Calculations on an O atom (of a hydroxyl; neighbours Ga at 1.94 Å (which has 4 O), Zn at 2.19 Å (4 O), Zn at 2.21 Å (4 O); H at 0.989 Å; 0.99 Å from the defect) at interstitial H (charge +1; as a hydroxyl; nearest metals Ga at 2.4 Å, Ga at 2.6 Å, Zn at 2.7 Å, Zn at 2.9 Å and In at 3.2 Å) in low-density a-InGaZnO$_{4}$ model with ρ = 4.75 g·cm⁻³ (1 eV broadening applied, energy calibrant: measured ZnO peak) with LAK with a full core hole on r2SCAN geometries (remark: such values missed their lab check; a learned potential made the glass) yield an onset of the O K-edge absorption (where the cross-section reaches 0.25 Mb) of 533.72 eV, a centroid of the O K-edge absorption (over 528 to 548 eV) of 539.23 eV, a peak energy of the O K-edge absorption (1st of 2 peaks) of 535.3 eV and a peak energy of the O K-edge absorption (2nd of 2 peaks) of 537.9 eV. With HSE06, we obtain for oxygen vacancy with incorporated nitrogen near the interface between amorphous HfO$_{2}$ and the amorphous In$_{2}$O$_{3}$ beneath it (2.4 Å from interface 1 on the amorphous In$_{2}$O$_{3}$ side) (remark: one site in one model; the glass itself may hold the carrier; includes a wider rearrangement of the stack; this method missed its lab check) a transition level above valence band of amorphous In2O3 (+5/+4) of 1.78 eV. With r²SCAN, we obtain for the CsCl-type IrAl(110) / 4 atomic planes of rock-salt TiN(001) / CsCl-type IrAl(110) junction (bottom layer first, near-coincidence cell with 7, 10 and 7 surface unit cells, strain no more than 0.6%, twist angles between neighbouring crystals' close-packed directions θ$_{1}$ = 9°, θ$_{2}$ = 9°) (remark: an idealized interface) an interlayer spacing (between the TiN and the upper IrAl) of 2.56 Å, a shortest N-Al distance (between the TiN and the upper IrAl) of 2.17 Å, a shortest N-Ir distance (between the TiN and the upper IrAl) of 2.28 Å, a shortest Ti-Al distance (between the TiN and the upper IrAl) of 2.89 Å and a shortest Ti-Ir distance (between the TiN and the upper IrAl) of 2.45 Å. Calculations on the reaction YBr2* + F* + HBr(g) → YBr3* + HF(g) at a top Y atom (originally bonded to 8 F) on (010) YF$_{3}$ surface (1.66 nm² supercell) with rev-vdW-DF2//r2SCAN+rVV10 (remark: not checked against measurements) yield a reaction energy of the ligand's uptake of 0.19 eV. With r²SCAN, we obtain for S-doped In$_{2}$O$_{3}$ (Ia-3, 4.8×10²⁰ cm⁻³, 1.04% of O sites substituted) (periodic neutral impurities, r2SCAN lattice of the undoped host, spin-orbit coupling neglected) (remark: not checked against measurements) a calculated mean energy of the impurity band in the gap (above the valence band edge) of 0.31 eV, a calculated bottom of the impurity band in the gap (above the valence band edge) of 0.21 eV, a calculated top of the impurity band in the gap (above the valence band edge) of 0.41 eV, a filling of the impurity band in the gap of 100 %, a share on S of the impurity band in the gap of 23 % and a share on S's neighbors of the impurity band in the gap of 7 %. With transition-state theory on HSE06-D3(BJ)//r2SCAN+rVV10, we obtain for the ligand transfer O* + SOF2 → O-SOF* + F*, which hands F to a top Mo atom (originally bonded to 6 O) on clean α-MoO$_{3}$(010) surface (1.29 nm² supercell) (remark: not checked against measurements; the slab may be too thin) a log10 of the rate of crossing the barrier in s⁻¹ (from the gas at 1 Torr, per free site, 150 °C) of -20.9, a log10 of the rate of crossing the barrier in s⁻¹ (from the gas at 1 Torr, per free site, 250 °C) of -16.7, a log10 of the rate of crossing the barrier in s⁻¹ (from the gas at 1 Torr, per free site, 350 °C) of -13.8, a log10 of the rate constant of crossing the barrier in s⁻¹ (from the adsorbed state, 150 °C) of -11.5, a log10 of the rate constant of crossing the barrier in s⁻¹ (from the adsorbed state, 250 °C) of -7.0 and a log10 of the rate constant of crossing the barrier in s⁻¹ (from the adsorbed state, 350 °C) of -4.0. Calculations on V_O–2H complex near the interface of m-HfO$_{2}$(001) on a-SiO$_{2}$ (2.5 Å from interface 1, on the monoclinic HfO$_{2}$ side) with HSE06 (remark: one site in one model; not checked against measurements) yield a binding energy (positive if bound) relative to 2 free H atoms (Fermi level at the CBM of monoclinic HfO2) of 5.68 eV. Calculations on an ordered monolayer of the amine C18H39N (R-NH2 → RNH2*, R = octadecyl) on bare Pt(111) (5 molecules per nm², 1 per cell) with r2SCAN+rVV10 on rev-vdW-DF2 geometries (remark: this kind of calculation missed its lab check; such changes were mostly too negative) yield a change in work function on coating of -3.75 eV.